| crystal | theory | remark | result |
|---|---|---|---|
| O2 on Rh(111) at -2% strain, with oxygen at 1/4 ML | HSE06 (VASP) | - | ΔE‡(O2 dissociation) 0.05 eV; dissociative adsorption energy of O2 -2.17 eV; initial work function before O2 adsorbs 5.96 eV |
| B in a void of the film (site 2, with no as neighbours) at a contact of amorphous Ti0.50(Si,Ge)0.50 on Si0.5Ge0.5, sample 12 | r²SCAN (our DFT code, unrelaxed) | - | impurity segregation energy from the bulk 1.93 eV; electron injection barrier shift -0.201 eV |
| substitutional B on Si site 4 (1 Ti and 4 Si neighbors) in layer 2 of the a-Ti0.50Si0.50/Si interface (sample 7) | HSE06 (our DFT code, unrelaxed) | - | impurity segregation energy from the bulk -0.46 eV; electron injection barrier shift 0.298 eV |
| (11-21) GB in Ru missing one atom each at its spacious site and its tight site | LDA (CP2K, on a learned potential's structure, grid ry: 600, mesh ang: 28, transmission mesh ang: 130) | - | area-specific resistance 0.402 fΩ m² |
| substitutional P on Si site 1 (2 Pt and 2 Si neighbors) in layer 1 of the a-Pt0.50Si0.50/Si interface (sample 2) | HSE06 + spin-orbit coupling | - | impurity segregation energy from the bulk -0.97 eV; electron injection barrier shift -0.136 eV |
| O/Pt(111) (1 L O2 at 350 K) | kinetic Monte Carlo on the mean of r²SCAN and BEEF-vdW | a saddle wasn't confirmed | surface coverage of O atoms 0.00 ML |
| (20-21) ruthenium grain boundary with carbon atoms occupying interstices 1 and 2 | DFT (r2SCAN) | - | excess free volume 0.453 angstrom; area-specific resistance 0.939 fΩ m² |
| monolayer Al/Ag(111) surface with adsorbed oxygen | the mean of r²SCAN and BEEF-vdW | - | ΔE_ads(O, θ = 1/4 ML) -4.47 eV; E_ads(O) from 1/4 to 1/2 ML -4.57 eV; differential O adsorption energy from 1/2 to 1 ML -5.50 eV; work-function change Δφ at 1/4 monolayer -0.18 eV; wavenumber of the perpendicular mode of adsorbed O at 1/4 ML 333 1/cm; layer inversion energy for the two outermost layers under adsorbed oxygen 2.1 eV per atom |
| atomic oxygen on a Hf monolayer on Nb/Hf(0001) | HSE06 (our DFT code, free layers: 2, k points: 12, layers: 4) | may be unconverged | work-function change Δφ at 1/4 monolayer -0.24 eV |
| C hopping along Si⁰-Si³⁺-O at a Si(110)/SiO2 interface, model A (entry 62: Si-Si 2.34 Å, Si-O-Si 150°) at -3.5% strain | r²SCAN (VASP, relaxed, arrangements: 3, test path: True) | - | migration energy barrier 3.63 eV |
| monolayer Mo/W(110) surface with oxygen adsorbed from 3 L of O2 at 300 K | kinetic Monte Carlo on the mean of r²SCAN and BEEF-vdW | - | surface coverage of O atoms 0.35 ML |
| O2 on an adsorbate-free rhodium monolayer supported on the iridium (111) surface | r²SCAN (our DFT code, free layers: 2, k points: 12, layers: 6) | - | ΔE‡(O2 dissociation) 0.00 eV; dissociative adsorption energy of O2 -4.24 eV |
| C_Si in the film at the a-Ti0.50Si0.50/Si interface (sample 18, site 12, neighbors: 8 Ti, 1 Si) | r²SCAN (our DFT code, on VASP's structure, smearing ev: 0.3) | - | impurity segregation energy from the bulk 0.09 eV; electron injection barrier shift 0.03 eV |
| Si diffusion step along Si(I)-Ge-O with substitutional Ge occupying a former Si(I) site at the Si(111)-SiO2 boundary (structure A, entry 16, 2.30 Å Si-Si bond, 135° Si-O-Si angle) | r²SCAN (VASP, relaxed, arrangements: 3, force limit: 0.02, test path: True) | - | migration energy barrier 2.36 eV |
| Ge moving along the O-Si⁴⁺-O linkage at the boundary of SiO2 with (110)-oriented silicon (structure D, around site 12, 128° and 127° Si-O-Si bridges) | r²SCAN (VASP, relaxed, arrangements: 3, mesh: 4) | - | energy of formation relative to the atom in the silicon crystal 3.88 eV |
| substitutional In on Si site 4 (1 Ti and 4 Si neighbors) in layer 2 of the a-Ti0.50Si0.50/Si interface (sample 19) | a tunnelling model on HSE06 + spin-orbit coupling | - | log10 of the specific contact resistance in Ω cm² -9.05 |
| O-covered Cu–Rh–Cu(111) surface under a strain of +1% | RPA (VASP, free layers: 3, layers: 5) | - | ΔE_ads(O, θ = 1/4 ML) -2.01 eV; E_ads(O) from 1/4 to 1/2 ML -0.33 eV |
| silicon contacted by amorphous Ti0.50Si0.50 (wide sample 1) with P in place of Si at site 8 of plane 4 (4 neighboring Si atoms) | HSE06 (VASP, unrelaxed) | - | impurity segregation energy from the bulk -0.26 eV; electron injection barrier shift -0.362 eV |
| insertion reaction of GeH2 with the H3Si-F bond | CCSD(T) at the basis limit | - | activation barrier for insertion 51.84 kJ/mol; energy of reaction -81.97 kJ/mol |
| adsorbed oxygen on a single-layer Pd skin on Ir(111) (slab strained by +1%) | HSE06 (our DFT code, free layers: 2, k points: 12, layers: 4) | - | ΔE_ads(O, θ = 1/4 ML) -0.81 eV; work-function change Δφ at 1/4 monolayer 1.07 eV |
| Ge–Si²⁺–O hop of S at Si(001)/SiO2 (interface model B, substitutional Ge at the Si⁰ site, strain ε = -1.5%, entry 21, r(Si–Si) = 2.35 Å, θ(Si–O–Si) = 142°) | hybrid DFT (HSE06) | - | energy difference for the hop (final minus initial) 2.59 eV |
| Cl-doped W Σ13(510) GB (interstitial site 1) | LDA (SIESTA, on a learned potential's structure, basis: double-ζ polarised, mesh ang: 28, reach ang: 12, transmission mesh ang: 130) | - | area-specific resistance 1.702 fΩ m² |
| substitutional As on Si site 4 (1 Ti and 4 Si neighbors) in layer 2 of the a-Ti0.50Si0.50/Si interface (sample 15) | DFT (r2SCAN) | - | dopant-induced volume change 3.68 Å³; residual energy E_res after removing the dopant 0.0010 eV; absolute value of the volume change that persists after the dopant is removed 0.34 Å³ |
| C in a void on the film side of the a-Ti0.50(Si,Ge)0.50/Si0.5Ge0.5 interface (sample 16, site 3, coordinated to 1 Ti and 4 Ge) | DFT (r2SCAN) | - | dopant-induced volume change 10.9 Å³; residual energy E_res after removing the dopant 0.00087 eV; absolute value of the volume change that persists after the dopant is removed 0.46 Å³ |
| adsorbed oxygen on a single-layer Ru skin on Pt(111) (slab strained by -3%) | r²SCAN (our DFT code, free layers: 2, k points: 12, layers: 4) | - | ΔE_ads(O, θ = 1/4 ML) -3.02 eV |
| P_Si in the film at the a-Co0.50Si0.50/Si interface (sample 1, site 2, neighbors: 4 Co, 2 Si) | DFT (r2SCAN) | - | dopant-induced volume change 2.67 Å³; residual energy E_res after removing the dopant 0.0062 eV; absolute value of the volume change that persists after the dopant is removed 2.9 Å³ |
| O/Ti(0001) (37 L O2 at 400 K) | kinetic Monte Carlo on r²SCAN (VASP) | - | surface coverage of O atoms 0.51 ML |
| H3Si-NH2 bond activation by insertion of AlCl | CCSD(T) (PySCF, basis: cc-pV(T+d)Z) | - | activation barrier for insertion 63.40 kJ/mol |
| P for Si in the film (site 3, with 7 Ti and 2 Si as neighbours) at a contact of amorphous Ti0.50(Si,Ge)0.50 on Si0.5Ge0.5, sample 2 | DFT (r2SCAN) | - | dopant-induced volume change 2.88 Å³; residual energy E_res after removing the dopant 0.0043 eV; absolute value of the volume change that persists after the dopant is removed 1.1 Å³ |
| Sn for Si in plane 4 (site 1, with 4 Si as neighbours) at a contact of amorphous Mo0.33Si0.67 on Si, sample 3 | r²SCAN (VASP, relaxed) | - | impurity segregation energy from the bulk 0.26 eV; electron injection barrier shift -0.053 eV; dopant-induced volume change 6.63 Å³ |
| oxygen adlayer on a Pd(111) slab strained by +0.6% | the mean of r²SCAN and BEEF-vdW | - | ΔE_ads(O, θ = 1/4 ML) -1.43 eV; E_ads(O) from 1/4 to 1/2 ML -0.68 eV; differential O adsorption energy from 1/2 to 1 ML 0.56 eV; work-function change Δφ at 1/4 monolayer 0.56 eV; wavenumber of the perpendicular mode of adsorbed O at 1/4 ML 437 1/cm; layer inversion energy for the two outermost layers under adsorbed oxygen 0.00 eV per atom |
| Ru (10-11) GB with O_i at site 3 in a 2× cell | r²SCAN (our DFT code, on a learned potential's structure, mesh ang: 32) | - | grain boundary segregation energy per defect -0.27 eV |